{"formula": "gas-phase ligand exchange Ta((CH3)3CN)(N(CH3)2)3 + Si2H6 → TaH((CH3)3CN)(N(CH3)2)2 + CH3N(CH3)SiH2SiH3", "xc": "transition-state theory with Eckart tunneling on r2SCAN-D4//ωB97X-D3(BJ)", "remark": "not checked against measurements", "log10 of the rate constant in cm³ molecule⁻¹ s⁻¹ (100 °C, high-pressure limit)": -21.5, "log10 of the rate constant in cm³ molecule⁻¹ s⁻¹ (200 °C, high-pressure limit)": -20.4, "log10 of the rate constant in cm³ molecule⁻¹ s⁻¹ (300 °C, high-pressure limit)": -19.7, "log10 of the rate constant in cm³ molecule⁻¹ s⁻¹ (400 °C, high-pressure limit)": -19.1}
{"formula": "the gas-phase protolysis TaBr5 + HI → TaBr4I + HBr", "xc": "transition-state theory with Eckart tunneling on PW6B95-D3(BJ)//ωB97X-D3(BJ)", "remark": "the same calculation in ωB97M-V missed its lab check on rates", "log10 of the rate constant in cm³ molecule⁻¹ s⁻¹ (100 °C, high-pressure limit)": -15.7, "log10 of the rate constant in cm³ molecule⁻¹ s⁻¹ (200 °C, high-pressure limit)": -15.3, "log10 of the rate constant in cm³ molecule⁻¹ s⁻¹ (300 °C, high-pressure limit)": -14.9, "log10 of the rate constant in cm³ molecule⁻¹ s⁻¹ (400 °C, high-pressure limit)": -14.6}
{"formula": "protonolysis reaction IrF6 + CH3CH(CH3)OH → Ir(CH3CH(CH3)O)F5 + HF in the gas phase", "xc": "transition-state theory with Eckart tunneling on PBE0-D3(BJ)//ωB97X-D3(BJ)", "remark": "the same calculation in ωB97M-V missed its lab check on rates; strong spin-orbit coupling is left out", "log10 of the rate constant in cm³ molecule⁻¹ s⁻¹ (100 °C, high-pressure limit)": -27.7, "log10 of the rate constant in cm³ molecule⁻¹ s⁻¹ (200 °C, high-pressure limit)": -24.6, "log10 of the rate constant in cm³ molecule⁻¹ s⁻¹ (300 °C, high-pressure limit)": -22.6, "log10 of the rate constant in cm³ molecule⁻¹ s⁻¹ (400 °C, high-pressure limit)": -21.1}
{"formula": "homogeneous gas-phase protolytic reaction between Rh(CH2CHCH2)3 and CH3OH producing Rh(CH2CHCH2)2(CH3O) and CH3CHCH2", "xc": "transition-state theory with Eckart tunneling on PBE0-D3(BJ)//ωB97X-D3(BJ)", "remark": "the same calculation in ωB97M-V missed its lab check on rates", "log10 of the rate constant in cm³ molecule⁻¹ s⁻¹ (100 °C, high-pressure limit)": -21.9, "log10 of the rate constant in cm³ molecule⁻¹ s⁻¹ (200 °C, high-pressure limit)": -20.5, "log10 of the rate constant in cm³ molecule⁻¹ s⁻¹ (300 °C, high-pressure limit)": -19.5, "log10 of the rate constant in cm³ molecule⁻¹ s⁻¹ (400 °C, high-pressure limit)": -18.7}
{"formula": "the gas-phase abstraction Ni(acac)2 + OH → Ni(CH3C(O)CHC(CH2)O)(acac) + H2O", "case": "acac: acetylacetonate", "xc": "transition-state theory with Eckart tunneling on r2SCAN-D4//ωB97X-D3(BJ)", "remark": "not checked against measurements; a ground state's spin is unsure", "log10 of the rate constant in cm³ molecule⁻¹ s⁻¹ (100 °C, high-pressure limit)": -10.5, "log10 of the rate constant in cm³ molecule⁻¹ s⁻¹ (200 °C, high-pressure limit)": -11.2, "log10 of the rate constant in cm³ molecule⁻¹ s⁻¹ (300 °C, high-pressure limit)": -11.5, "log10 of the rate constant in cm³ molecule⁻¹ s⁻¹ (400 °C, high-pressure limit)": -11.8}
{"formula": "the gas-phase reaction Hf(CH3O)(MeCp)2(CH3) + cyclo[CH2SiH2CH2SiH2] → Hf(CH2SiH2CH2SiH2CH3)(CH3O)(MeCp)2", "case": "second reactant: a molecular model of a carbosilane ring of two Si; surface modeled: a low-k organosilicate", "xc": "transition-state theory with Eckart tunneling on PBE0-D3(BJ)//ωB97X-D3(BJ)", "remark": "not checked against measurements; another of the model's groups binds in the highest saddle, which may lie too low", "log10 of the rate constant in cm³ molecule⁻¹ s⁻¹ (100 °C, high-pressure limit)": -41.5, "log10 of the rate constant in cm³ molecule⁻¹ s⁻¹ (200 °C, high-pressure limit)": -36.4, "log10 of the rate constant in cm³ molecule⁻¹ s⁻¹ (300 °C, high-pressure limit)": -33.0, "log10 of the rate constant in cm³ molecule⁻¹ s⁻¹ (400 °C, high-pressure limit)": -30.6}
{"formula": "the gas-phase reaction MoOCl4 + Si(OH)2(OSiH3)2 → Mo(OSi(OH)(OSiH3)2)(OH)Cl4", "case": "second reactant: a molecular model of a geminal silanol; surface modeled: silica", "xc": "transition-state theory with Eckart tunneling on PW6B95-D3(BJ)//ωB97X-D3(BJ) (ωB97X-V for some structures)", "remark": "not checked against measurements", "log10 of the rate constant in cm³ molecule⁻¹ s⁻¹ (100 °C, high-pressure limit)": -28.0, "log10 of the rate constant in cm³ molecule⁻¹ s⁻¹ (200 °C, high-pressure limit)": -25.6, "log10 of the rate constant in cm³ molecule⁻¹ s⁻¹ (300 °C, high-pressure limit)": -24.1, "log10 of the rate constant in cm³ molecule⁻¹ s⁻¹ (400 °C, high-pressure limit)": -22.9}
{"formula": "gas-phase ligand-exchange reaction CuCl + SiH2Cl2 → CuH + SiHCl3", "xc": "transition-state theory with Eckart tunneling on PW6B95-D3(BJ)//ωB97X-D3(BJ)", "remark": "not checked against measurements", "log10 of the rate constant in cm³ molecule⁻¹ s⁻¹ (100 °C, high-pressure limit)": -17.1, "log10 of the rate constant in cm³ molecule⁻¹ s⁻¹ (200 °C, high-pressure limit)": -16.3, "log10 of the rate constant in cm³ molecule⁻¹ s⁻¹ (300 °C, high-pressure limit)": -15.7, "log10 of the rate constant in cm³ molecule⁻¹ s⁻¹ (400 °C, high-pressure limit)": -15.3}